Computed values

Q: What does MS0 give for Mg4Au2Ag3 [P-3m1, #164]?
A: The D(E) averaged from about 0.4 eV below to about 0.4 eV above EF is 0.262 states/eV per atom.

Q: What does r²SCAN give for WO2 [Fddd, #70]?
A: The D(E) averaged from about 0.4 eV below to about 0.4 eV above EF is 0.287 states/eV per atom.

Task: estimate the r²SCAN result for a Mg_{Zn} center (site 2 of 3) in La2Zn4Al3Si [C222, #21] (1/12 substitution).
Answer: D(E) averaged from about 0.4 eV below to about 0.4 eV above EF 0.272 states/eV per atom

Q: What does r²SCAN+SOC give for a Zn_{Al} center in W2MoAl [P42/mmc, #131] (1/8 substitution)?
A: The D(E) averaged from about 0.4 eV below to about 0.4 eV above EF is 0.375 states/eV per atom.

Q: What does HISS give for Co5NiCu2 [Pmm2, #25] (remark: doubtful: the cells may be in different spin or electronic states, so their differences needn't come from the stated change)?
A: The D(E) averaged from about 0.4 eV below to about 0.4 eV above EF is 0.205 states/eV per atom, the spin polarisation of the electronic states near the Fermi level is -0.98 % and the maximum atom-resolved spin moment is 2.222 Bohr magnetons.

Q: What does MS-B86bl give for a Te_{Se} center (site 3 of 3) in TiMo3S5Se3 [P3m1, #156] (1/9 substitution)?
A: The D(E) averaged from about 0.4 eV below to about 0.4 eV above EF is 0.135 states/eV per atom.

Task: estimate the r²SCAN+SOC result for a Sn_{Po} center in La4PoTe3 [Pm-3m, #221] (1/4 substitution).
Answer: D(E) averaged from about 0.4 eV below to about 0.4 eV above EF 0.670 states/eV per atom

Q: What does r²SCAN give for a Si_{Sn} center (next to 1 Bi and 5 Sb) in Sn5BiSb4 [Fmmm, #69] (1/15 substitution)?
A: The D(E) averaged from about 0.4 eV below to about 0.4 eV above EF is 0.471 states/eV per atom.